With r2SCAN meta-GGA, we obtain for the (101) surface plane of orthorhombic La2BaTe4 in Pnma an E_surf of 0.49 J/m2.
With r2SCAN meta-GGA, we obtain for the (001) surface plane of orthorhombic TlHf4N2 in Cmcm an E_surf of 1.65 J/m2.
With r²SCAN+rVV10, we obtain for the (110) surface plane of orthorhombic Hf2Sb3Te in Pnnm an E_surf of 0.79 J/m2.
With r2SCAN meta-GGA, we obtain for the (010) surface plane of monoclinic Al2S3 in Cc an E_surf of 0.53 J/m2.
Calculations on the (10-1) surface plane of monoclinic C6O2N4F6 in P2_1/c with r²SCAN+rVV10 yield an E_surf of 0.12 J/m2.
Calculations on the (100) surface plane of orthorhombic In2ZnGeN4 in Pmn2_1 with r²SCAN+rVV10 yield an E_surf of 1.82 J/m2.
With r²SCAN+rVV10, we obtain for the (112) surface of CuMgInTe3 in I-42d (remark: may be polar) an E_surf of 0.55 J/m2.
Calculations on the (20-23) surface of Ta2Co3Si in P63/mmc with r2SCAN meta-GGA yield an E_surf of 2.91 J/m2.
Calculations on the (210) surface plane of tetragonal NbTiCrO6 in P4_2nm with r²SCAN+U+rVV10 (remark: may be polar) yield an E_surf of 1.60 J/m2.
Calculations on the (113) surface plane of tetragonal Ni9Hf2Mg in P4/mmm with r2SCAN meta-GGA yield an E_surf of 2.17 J/m2.
With r2SCAN meta-GGA, we obtain for the (110) surface plane of D03 Fe3Ge an E_surf of 1.70 J/m2.
Calculations on the (310) surface plane of cubic NiFe7 in Im-3m with r2SCAN meta-GGA yield an E_surf of 2.61 J/m2.
With r2SCAN meta-GGA, we obtain for the (111) surface plane of tetragonal GaTa4Si in P4/mcc an E_surf of 2.71 J/m2.
Calculations on the (001) surface plane of tetragonal Pd2CaGe2 in I4/mmm with r2SCAN meta-GGA yield an E_surf of 1.07 J/m2.
Calculations on the (001) surface plane of triclinic Mn5Mg4Te3O18 in P-1 with r²SCAN+U (remark: may be polar) yield an E_surf of 1.10 J/m2.
With r²SCAN+rVV10, we obtain for the (120) surface plane of monoclinic C4H4N2S2 in P2_1/c an E_surf of 0.21 J/m2.